Simulation summary

According to B2GP-PLYP-D3(BJ)//ωB97X-D3(BJ), the gas-phase dissociative electron attachment e⁻ + YCl2(NMe2) → YCl(NMe2)⁻ + Cl (remark: not checked against measurements) has a thermochemical reaction threshold ΔE(0 K) of 4.35 eV.